First-principles data

Crystal & Symmetry & Case & Theory & Remark & Result \\
\hline
GeSi$_{2}$C$_{2}$Sn & P3m1 & neutral Sn$_{i}$ defect, relative to the pure elements, supercell of 24 atoms & DFT-PBE & doubtful: it includes the strain energy of another functional's geometry & energy of formation 4.38 eV \\
half-Heusler MgCuSn & - & (110)-oriented surface, 4.4 Å thick film & DFT-PBE & - & E$_{surf}$ 0.80 J/m^2 \\
HfTi$_{2}$ & C2/m & (110)-oriented surface, 11.5 Å thick film & PET-OMat-S (machine-learned potential) & - & E$_{surf}$ 1.82 J/m^2 \\
rock-salt YSb & - & (110)-oriented surface, 10.8 Å thick film & DFT-PBEsol & - & E$_{surf}$ 1.19 J/m^2 \\